compound	symmetry	case	method	remark	E_vac − E_CBM [eV]
GaAlNAs(11-20)	P3m1, No. 156	7.1 Å thick film	PBE	-	4.3
GeSb2Te4	R3m	sheet, 1 layer	HSEsol	doubtful	4.2
antifluorite Mg2Sn(111)	Fm-3m, No. 225	7.9 Å thick film	PBE	-	3.1
SnGeSi4	P3m1	(11-20) surface, 8.1 Å film, hydrogen-capped	PBE	-	3.5